Compound	System	Method	Remark	Result
indium on the silicon site near the interface of a-SiO2 on a-InGaZnO4	0.2 Å into the amorphous SiO2 from interface 1, at a site bonded to 4 O, Fermi level at the VBM of amorphous InGaZnO4, against tetragonal In and Si	HISS	one site in one model; a hybrid's energy for a metal is a doubtful reference; not checked against measurements	E_form(q = 0) 6.71 eV; E_form(q = -1) 8.23 eV
an Al vacancy near the interface of Si3N4 on the polar faces of Al0.25Ga0.75N	3.9 Å into the Al0.25Ga0.75N from interface 2, the N face, (000-1), of Al0.25Ga0.75N against Si3N4, at a site bonded to 4 N, Fermi level at the VBM of Al0.25Ga0.75N, against fcc Al	r²SCAN	one site in one model; a nearby site is lower; a lower state of another sort isn't counted; not checked against measurements	E_form(q = -2) 11.86 eV
CH3O adsorbed at Ir(111) with 2.5 nm⁻² of pre-adsorbed Me-amd	1.61 nm² cell, Me-amd: N,N'-dimethylacetamidinate	rev-vdW-DF2	this method missed its lab check on clean surfaces	formation energy referenced to gas-phase CH4, H2O and H2 1.09 eV
TiBr adsorbed on the (131) surface of C54-phase TiSi2 with mixed Si/Ti termination (lattice parameters a < b < c)	-	RPBE//rev-vdW-DF2	the same calculation in rev-vdW-DF2 missed its lab check	formation energy referenced to solid Ti and gas-phase HBr and H2 -2.08 eV
TaI2 on Al-terminated Al3Ta(110) with 17.2 preadsorbed Al atoms per nm²	1.4 nm² cell	RPBE//rev-vdW-DF2	the same calculation in rev-vdW-DF2 missed its lab check on clean surfaces; the surface itself rearranges; an adsorbed state may be short-lived	formation energy referenced to solid Ta and gas-phase HI and H2 -1.43 eV; weakening of adsorption relative to the clean surface (positive if weaker) 0.52 eV
Mo(CH2CHCHCH2)(CH2CHCCH2) adsorbed on Mo(110) with an O precoverage of 8.0 nm⁻²	1.12 nm² cell	rev-vdW-DF2	this method missed its lab check on clean surfaces; the layer rearranges into a higher form than its reference, and a lower one may exist	formation energy referenced to solid Mo and gas-phase CH4 and H2 7.45 eV
an O vacancy near the interface of SiO2 on relaxed Si0.25Ge0.75(001)	5.4 Å into the amorphous SiO2 from interface 1, at a site bonded to 2 Si, Fermi level at the VBM of Si0.25Ge0.75, against O2 molecules	r²SCAN	one site in one model; not checked against measurements	E_form(q = 0) 5.82 eV
CH3C(CH3)NCH* on NiSi(010) (Ni/Si termination, cell with b < a < c)	-	RPBE//rev-vdW-DF2	the same calculation in rev-vdW-DF2 missed its lab check	formation energy referenced to gas-phase CH4, NH3 and H2 4.76 eV